DFT results

Formula  Space group  Case  Method  Remark  Result
quartz (SiO₂)  P3₂21  cadmium at the silicon position (CdSi), -1 charge state, S = 1/2, symmetry close to C1  r²SCAN on HSE06 geometries  -  total spin population on the Cd atoms 0.00 electrons; total spin population on the O atoms 1.01 electrons; total spin population on the Si atoms -0.01 electrons
rutile GeO₂  -  cadmium at the germanium position (CdGe), charge -1, spin 1/2, about D2h symmetry  DFT-HSE06  -  total spin population on the Cd atoms 0.19 electrons; total spin population on the Ge atoms -0.01 electrons; total spin population on the O atoms 0.82 electrons
GaP  -  oxygen–cadmium defect pair (OP–CdGa), spin-1/2 defect with charge -1 in a roughly C_3v configuration  r²SCAN on HSE06 geometries  this charge is never the stable one; probably depends on the cell's size  total spin population on the Cd atoms 0.05 electrons; total spin population on the Ga atoms 0.49 electrons; total spin population on the O atoms 0.08 electrons; total spin population on the P atoms 0.37 electrons